Compound  Space group  Theory  Result
CuAu2Br6  P21/c  r2SCAN+rVV10  number of electrons in occupied 3d states per Cu atom 9.5; occupied Cu 3d band center relative to the Fermi level -2.78 eV; number of electrons in occupied 5d states per Au atom 9.5; occupied Au 5d band center relative to the Fermi level -3.69 eV; number of electrons in occupied 4p states per Br atom 5.3; occupied Br 4p band center relative to the Fermi level -3.05 eV
Hf3NbB4  Amm2  DFT (r2SCAN)  real part ε$_{1}$ of the complex permittivity for 633 nm light 6.2; imaginary part of the dielectric function at 633 nm 19
ZrZn$_{11}$  I4$_{1}$/amd  DFT (r2SCAN)  bulk resistivity times mean free path along the axis where the product is largest 25.1 ×10⁻¹⁶ Ω m²
VW2MnB4  Pmm2  DFT (r2SCAN)  optical reflectivity R at 450 nm 49 %; optical reflectivity R at 550 nm 53 %; optical reflectivity R at 633 nm 55 %; optical reflectivity R at 650 nm 56 %
Ga$_{2}$SeS$_{2}$  Cc  DFT (r2SCAN)  effective electron mass at 7° to the ab-plane normal 0.21 m0; electron effective mass along [010] 0.29 m0; electron mass 7° off the a-axis 0.33 m0
Lu(OH)$_{2}$Br  Pnma  r2SCAN+rVV10 shifted to the HSE06 gap  refractive index at 589 nm for light polarized along a 1.97; refractive index along the b axis at 589 nm 1.96; refractive index along the c axis at 589 nm 1.89
K₂LiIF₆  P1̄, No. 2  DFT (r2SCAN)  Bader partial charge averaged over K sites 0.89 e; Bader partial charge averaged over Li sites 0.92 e; Bader partial charge averaged over I sites 1.89 e; Bader partial charge averaged over F sites -0.77 e
Ba2Zn2Bi3  Cmcm  r2SCAN+rVV10  real part ε$_{1}$ of the complex permittivity for 633 nm light 6.7; imaginary part of the dielectric function at 633 nm 22
Sr$_{2}$CaRuO$_{6}$  P2$_{1}$/c  DFT (r2SCAN)  V/N 13.6 Å³ per atom
RbTl$_{3}$I$_{4}$  Cmmm  r2SCAN shifted to the HSE06 gap with spin–orbit coupling  long-wavelength index of refraction 2.24; ion-clamped dielectric constant 5.03; refractive index n (λ = 589 nm) 2.44; optical birefringence (λ → ∞) 0.006; birefringence at 589 nm 0.009; optical absorption edge at 1 μm⁻¹ (direct transitions only) 2.51 eV
Ca$_{2}$MgGa$_{2}$  C2/m  DFT (r2SCAN)  interband ε$_{2}$ at 3 eV 7.8; interband ε$_{2}$ at 5 eV 4.8
MgPtZn  P$\bar{6}$m2  DFT (r2SCAN)  heat of formation -0.63 eV atom⁻¹
Co$_{2}$S$_{3}$ (dicobalt trisulfide)  P2$_{1}$/m  DFT (r2SCAN)  mean Co Bader volume 9.1 Å³; mean S Bader volume 18.9 Å³
spinel mercury thiochromite  -  DFT (r2SCAN)  average electron effective mass 0.13 m0
PtAu$_{2}$In$_{2}$Bi$_{2}$  C2/m  r2SCAN+rVV10  nearest-neighbour bond length d(Au–In) 2.75 Å; nearest-neighbour bond length d(Pt–In) 2.75 Å; nearest-neighbour bond length d(Pt–Bi) 2.78 Å
MgNb$_{5}$Ru$_{6}$  Immm  DFT (r2SCAN)  L* 81; CIELAB a* 0.00; b* value 0.00; C*$_{ab}$ 1